Compound, Symmetry, System, Functional, Remark, Result
indium gallium zinc oxide InGaZnO4, No. 10, "Pt atom occupying a Ga lattice site, with its cations ordered, in its lowest form at each charge", r2SCAN meta-GGA, not checked against measurements, relaxation volume ΔV_rel of the 0 charge state 6.2 Å3
m-HfO2, -, "N-Ti pair (N_i–Ti_Hf), charge +1, C1 symmetry, local vibrational mode: the only one", r2SCAN meta-GGA, -, mode kinetic energy fraction on the defect N 0.53; fraction of the mode's kinetic energy on one O atom 1.43 Å from the defect N atom 0.29; fraction of the mode's kinetic energy on one O atom 1.47 Å from the defect N atom 0.14
"Si0.5Ge0.5(001)-(2×1):H, with the reaction site excluded from the H coverage", -, "reaction SiHCl3(g) → SiHCl2* + Cl* (dissociative adsorption) at the two atoms of one dimer (bare Si and bare Si), 2.46 nm² cell", r2SCAN+rVV10, one random arrangement of the alloy, zero-point energy correction to the activation energy from the adsorbed state -0.01 eV; zero-point energy correction to the transition-state energy relative to the separated reactants 0.00 eV; ZPE contribution to the adsorption energy of the precursor state before reaction 0.01 eV; change in the product's energy relative to the separated reactants on including ZPE 0.02 eV
gaseous HfCp2Br2, -, name: dibromobis(cyclopentadienyl)hafnium, ωB97M-V//ωB97X-D3(BJ), -, Hf-centred 5d character of the orbital holding the additional electron in the structurally relaxed anion 53 %; C-centred 2p character of the orbital holding the additional electron in the structurally relaxed anion 24 %; Br-centred 4p character of the orbital holding the additional electron in the structurally relaxed anion 11 %; excess-electron MO fraction outside the free atoms' occupied AO shells (optimized anion) 10 %; rms radius of the added electron's orbital at the anion equilibrium geometry 2.1 Å
amorphous oxide of In and Zn in the atomic ratio 1:2, -, "O atom (neighbours Zn at 1.91 Å (which has 4 O), Zn at 2.00 Å (4 O), In at 2.21 Å (6 O), In at 2.48 Å (7 O); 2.75 Å from the defect) with the most spin in its sphere at interstitial H (charge 0; as H on metal; nearest metals Zn at 1.7 Å, Zn at 1.8 Å, Zn at 2.9 Å, In at 3.1 Å and Zn at 3.2 Å)", r2SCAN meta-GGA, a learned potential made the glass; this form is never the stable one in HSE06, isotropic ¹⁷O hyperfine constant a_iso -32.6 MHz; smallest-magnitude ¹⁷O A-tensor principal component -2.2 MHz; principal ¹⁷O hyperfine coupling constant of intermediate magnitude -2.7 MHz; largest-magnitude principal value of the ¹⁷O hyperfine tensor -92.9 MHz
the gas-phase dissociative electron attachment e⁻ + ZrMe3 → ZrMe2⁻ + CH3, -, -, PBE0-D3(BJ)//ωB97X-D3(BJ), not checked against measurements, thermodynamic energy threshold E_thr at 0 K 2.53 eV
the gas-phase dissociative electron attachment e⁻ + GeMe2(iPr) → GeMe(iPr)⁻ + CH3, -, -, r2SCAN-D4//ωB97X-D3(BJ), not checked against measurements, thermodynamic energy threshold E_thr at 0 K 1.27 eV
Al-Ni compound Al3Ni, No. 62, 0.2 at.% excess Ni, RPBE + transition-state theory with r2SCAN vibrations, the same calculation in r2SCAN missed its lab check on diffusion in compounds; leaves out a mechanism that could be faster; a lower path may exist, "activation energy for net-transport (non-tracer) diffusion of Al along the c axis at 300 °C 1.47 eV; log10 D_Al (cm²/s) at 100 °C, ∥ c, net transport, not tracer -21.9; log10 D_Al (cm²/s) at 300 °C, ∥ c, net transport, not tracer -14.9; log10 D_Al (cm²/s) at 400 °C, ∥ c, net transport, not tracer -13.0"